Simulation summary

HF-driven aqueous cleavage of the Si-N bond in the Si-rich SiN_x model cluster Si(SiH3)3-NHSiH3, 3 added explicit waters, c(etchant) = 1 mol/L, along the associative path by r2SCAN-D4/SMD//B3LYP-D4 (remark: this method missed its lab check) → Gibbs energy of the reactant complex relative to the separated reactants (25 °C) 25.0 kJ/mol, Gibbs energy of the first transition state relative to the separated reactants (Si-F forms, 25 °C) 60.7 kJ/mol, Gibbs energy of the intermediate relative to the separated reactants (adduct, 25 °C) 11.9 kJ/mol, Gibbs energy of the product complex relative to the separated reactants (25 °C) -4.4 kJ/mol